Calculated properties

[DFT (PBE)] cubic Li7Al (space group Fm-3m, No. 225): magnetic moment = 0.0 μB/atom
[r2SCAN+rVV10] cubic CaSn3Se4 (space group Pm-3m, No. 221): magnetic moment = 0.0 μB/atom
[DFT (PBE)] orthorhombic NaGe3P3 (space group Pmc2_1, No. 26): magnetic moment = 0.0 μB/atom
[DFT (PBE)] tetragonal LaCo4Si4 (space group I4/m, No. 87): magnetic moment = 0.0 μB/atom
[DFT (r2SCAN)] orthorhombic BaCo2F6 (space group Pmmn, No. 59): magnetic moment = 0.0 μB/atom
[hybrid DFT (HSE06)] tetragonal Cu2Ni2MnF10 (space group P4_2/mnm, No. 136): magnetic moment = 0.0 μB/atom
[DFT (PBEsol)] trigonal CuAs2O6 (space group P-31m, No. 162): magnetic moment = 0.1 μB/atom
[DFT (r2SCAN)] K2HgO2 (space group I4/mmm): magnetic moment = 0.0 μB/atom
[DFT (r2SCAN)] cubic Mn3FeSi (space group P2_13, No. 198) (remark: the magnetic order is undecided): magnetic moment = 0.0 μB/atom
[DFT (r2SCAN)] orthorhombic ScMnB4 (space group Cmmm, No. 65): magnetic moment = 0.0 μB/atom
[DFT (r2SCAN)] MnSn (space group P63/mmc) (remark: the magnetic order is undecided): magnetic moment = 1.6 μB/atom
[DFT (PBE)] tetragonal Na2LiBN2 (space group P4_2/mnm, No. 136): magnetic moment = 0.0 μB/atom
[DFT (PBE)] orthorhombic CsSrBrCl2 (space group Pnma, No. 62): magnetic moment = 0.0 μB/atom
[DFT (r2SCAN)] PrCo9Si2 (space group I41/amd) (remark: 4f moments left out): magnetic moment = 1.1 μB/atom
[r2SCAN+U] cubic Sr2FeAlO6 (space group Fm-3m, No. 225): magnetic moment = 0.0 μB/atom
[DFT (r2SCAN)] Y2Cr2O7 pyrochlore: magnetic moment = 0.4 μB/atom
[DFT (r2SCAN)] monoclinic Rb2CoMnSe4 (space group C2, No. 5): magnetic moment = 0.0 μB/atom
[DFT (r2SCAN)] hexagonal Na6ZnS4 (space group P6_3mc, No. 186): magnetic moment = 0.0 μB/atom
[r2SCAN+U] Be2MnO3 (space group Cc): magnetic moment = 0.0 μB/atom
[r2SCAN+U] monoclinic Cs7V2I7Br4 (space group C2/m, No. 12): magnetic moment = 0.0 μB/atom
[DFT (r2SCAN)] laurite (ruthenium disulphide): magnetic moment = 0.0 μB/atom
[DFT (PBE)] rhombohedral Cs3AuSe2 (space group R-3c, No. 167): magnetic moment = 0.0 μB/atom
[r2SCAN+rVV10] rhombohedral Rh2SbTe2 (space group R3m, No. 160): magnetic moment = 0.0 μB/atom
[r2SCAN+rVV10] CsCuF3 (space group I4/mcm): magnetic moment = 0.0 μB/atom
[DFT (r2SCAN)] rhombohedral Gd2ZrPt2 (space group R-3, No. 148) (remark: the magnetic order is undecided): magnetic moment = 0.0 μB/atom
[DFT (r2SCAN)] tetragonal TiNb2Zn (space group P4_2/mmc, No. 131): magnetic moment = 0.0 μB/atom
[DFT (r2SCAN)] CaRh5Ge3 (space group Cmcm): magnetic moment = 0.0 μB/atom
[DFT (r2SCAN)] rhombohedral strontium disilicide (space group R-3m, No. 166): magnetic moment = 0.0 μB/atom
[r2SCAN+U] Mn2V2O9 (space group Immm) (remark: the magnetic order is undecided): magnetic moment = 0.5 μB/atom
[DFT (r2SCAN)] YCoC2H (space group Amm2): magnetic moment = 0.0 μB/atom
[DFT (r2SCAN)] Cr3Re2C3 (space group P-6m2): magnetic moment = 0.0 μB/atom
[DFT (PBE)] orthorhombic NdPdCd2 (space group Cmcm, No. 63) (remark: 4f moments left out): magnetic moment = 0.0 μB/atom